Calculations on the O atom (of those within 4 Å) whose 1s level changes most at an O vacancy (charge +2) in low-density a-InGaZnO4 (ρ = 5.53 g/cm³) with LAK with a full core hole on r²SCAN geometries (remark: such values missed their lab check; a learned potential made the glass; some sites include a lasting rearrangement of the glass) yield a mean O K-edge absorption onset over the 3 sites bonded to 2 In, 1 Ga and 1 Zn (cross-section threshold 0.25 Mb, 1 eV broadening, calibrated to the measured ZnO peak) of 531.33 eV, a mean O K-edge absorption onset over the 4 sites bonded to 1 In, 1 Ga and 1 Zn (cross-section threshold 0.25 Mb, 1 eV broadening, calibrated to the measured ZnO peak) of 531.61 eV, a mean O K-edge absorption onset over the 4 sites bonded to 1 In, 1 Ga and 2 Zn (cross-section threshold 0.25 Mb, 1 eV broadening, calibrated to the measured ZnO peak) of 531.86 eV, a centre of gravity of the oxygen K-edge absorption spectrum over 528–548 eV, with 1 eV broadening and calibration to the measured peak of ZnO, averaged across 33 sites of 538.32 eV, a spectral centre of mass of the O K-edge absorption (528 to 548 eV, 1 eV smearing, calibrated using the measured peak of ZnO, minimum among 33 sites) of 537.78 eV and an O K-edge absorption centroid (528–548 eV, 1 eV broadening, calibrated to the measured ZnO peak, maximum over 33 sites) of 539.09 eV.

With LAK with a full core hole on r²SCAN geometries, we obtain for an O atom (neighbours Ga at 1.79 Å (which has 4 O), Ga at 1.80 Å (4 O)) in amorphous Ga-Zn oxide (Ga:Zn = 1:1) (defect-free, quenched sample 8, rearranged to a lower form, 1 eV broadening, energy scale calibrated to ZnO's measured peak) (remark: such values missed their lab check; a learned potential made the glass) a X-ray absorption onset E_onset at the O K edge (0.25 Mb criterion) of 531.67 eV, an O K-edge XAS centroid (528–548 eV) of 538.50 eV, an energy position of peak 1 of 6 in the O K-edge X-ray absorption near-edge structure of 532.9 eV, a position of the 2nd of 6 oxygen K-edge absorption peaks of 534.7 eV, a photon energy at the 3rd of 6 O K-edge absorption maxima of 536.6 eV and an oxygen K-edge absorption peak energy (4th of 6 peaks) of 539.2 eV.